LDA run on AuBr (space group P42/ncm) finished: computed smallest direct gap = 1.314 eV